NaBiP4O12 in P2_1/c; r2SCAN; atomic volume 13 Å³ per atom
Sn2SbSe in P4mm; r2SCAN+rVV10; NN Sn–Se separation 2.73 Å; NN Sn–Sb separation 3.02 Å
ThCd2Sn in P4/mmm; r2SCAN; distance between nearest cadmium atoms 3.24 Å; NN Th–Sn separation 3.24 Å
RbNbWO6 in Imma; r2SCAN; cohesive energy per atom with spin-orbit coupling (SOC) 6.13 eV per atom
Ba2Ir2Zn in Immm; r2SCAN; distance between nearest iridium atoms 2.58 Å; NN Ir–Zn separation 2.64 Å; NN Ba–Ir separation 3.28 Å
Y2Zn17 in R-3m; r2SCAN; G 62.8 GPa; Young's modulus E 155 GPa; Poisson's ratio ν 0.23; ρ_calc 7.30 g/cm³; bulk modulus 95.4 GPa; universal anisotropic index 0.03
Li3Ce2PuS6 in C2/m; HSE06; calculated Eg 2.3 eV
Zr5S8 in R-3m; r2SCAN; zirconium 4d density of states at the Fermi energy per eV per zirconium atom 0.72; sulfur 3p density of states at the Fermi energy per eV per sulfur atom 0.098
CdNpF6 in R-3; r2SCAN; electron DOS mass mde 22 m₀; Nc at room temperature 2.5e+21 per cm³; energy offset of the next same-spin conduction band 0.07 eV; energy offset to the CBM of the other spin channel 0.27 eV; spacing between the uppermost valence band and the next one of like spin 0.00 eV; magnitude of the VBM offset between spin channels 2.73 eV
Sr2Pt2Zn in C2/c; r2SCAN; imaginary dielectric function ε2 (interband only) at 0.5 eV 50; imaginary dielectric function ε2 (interband only) at 0.75 eV 38; imaginary dielectric function ε2 (interband only) at 1 eV 29; imaginary dielectric function ε2 (interband only) at 1.25 eV 22; imaginary dielectric function ε2 (interband only) at 1.5 eV 16; imaginary dielectric function ε2 (interband only) at 2 eV 13
Eu2VO4 in C2/m; r2SCAN+U; average Bader charge of Eu 1.75 e; average Bader charge of V 1.99 e; average Bader charge of O -1.37 e
WRuIr2 in Cmcm; r2SCAN; tungsten 5d density of states at the Fermi energy per eV per tungsten atom 0.24; ruthenium 4d density of states at the Fermi energy per eV per ruthenium atom 0.51; iridium 5d density of states at the Fermi energy per eV per iridium atom 0.32
MnHfO4 in P2/c; r2SCAN+U; energy above the ground-state hull 50 meV per atom; ρ_calc 8.03 g/cm³; formation energy per atom including spin-orbit coupling -2.815 eV per atom
C14H18N12NiO8 in P-1; r2SCAN+rVV10; G 7.0 GPa; Young's modulus E 18.2 GPa; Poisson's ratio ν 0.31; ρ_calc 1.78 g/cm³; bulk modulus 13.4 GPa; universal anisotropic index 6.6
Al2VO(BO3)2 in R32; r2SCAN+U; magnitude of the V quadrupole coupling constant 3.31 MHz; highest pure quadrupole resonance frequency of vanadium 0.709 MHz; main component Vzz of the EFG tensor at B 2.69 ×10²¹ V/m²; asymmetry parameter of the electric field gradient at B 0.00; magnitude of the B quadrupole coupling constant 2.64 MHz; highest pure quadrupole resonance frequency of boron 1.32 MHz
Mg6CuSi in Amm2; r2SCAN; width of the energy range where the principal components of Re ε differ in sign 0.00 eV; average interband ε₂ between 800 and 2500 nm 64